Simulation summary

Calculations on Ni$_{2}$Si growth by thermal ALD from alternating pulses of NiCl$_{2}$ (first) and SiH$_{2}$I$_{2}$ (second) on a δ-Ni$_{2}$Si(100) substrate with Ni termination (cell axes b < a < c) (doses: 10 Pa for 2 s then 100 Pa for 10 s, with 5 s purges) with a mean-field microkinetic model on RPBE//rev-vdW-DF2 (worse than guessing on published processes) (remark: this model missed its lab check; growth from the precursor alone may be false; some by-products' volatility is assumed; saturation is unsure, as dense layers rebuild the surface; self-limited growth, off the film's composition; the amount may depend on the film's assumed reach; growth that counts as self-limited may still rise with the dose) yield a net Ni GPC at 400 °C of 28 atoms/nm² and a net Si GPC at 400 °C of 37 atoms/nm².
With a mean-field microkinetic model on RPBE//rev-vdW-DF2 (worse than guessing on published processes), we obtain for thermal ALD of NiSi on Ni/Si-terminated NiSi(111) from Ni(iPr-dad)2, then SiH4 (doses: 10 Pa for 2 s then 100 Pa for 10 s, with 5 s purges, iPr-dad: 1,4-diisopropyl-1,4-diazabutadiene) (remark: this model missed its lab check; growth from the precursor alone may be false; the model has no sink for the precursor's carbon, so any that stays limits growth; no growth of NiSi; that may be false, as this functional puts deposition too far uphill) a net Ni GPC at 100 °C of 0.00 atoms/nm², a net Si GPC at 100 °C of 0.00 atoms/nm², a net Ni GPC at 400 °C of 0.00 atoms/nm² and a net Si GPC at 400 °C of 0.00 atoms/nm².